When NbTeBr3 (space group P2/c) is calculated with r2SCAN+rVV10, the effective hole mass along a direction 7° from the a axis is 1.2 m0, the hole eff. mass (7° from ab-plane normal) is 1.9 m0 and the mh* along b is 48 m0.

When In4(P2S6)3 (space group P21/c) is calculated with r2SCAN+rVV10, the mh* along b is 0.79 m0, the valence-band hole effective mass at an angle of 5° to c is 0.90 m0 and the hole effective mass at 5° from the normal to the bc plane is 11 m0.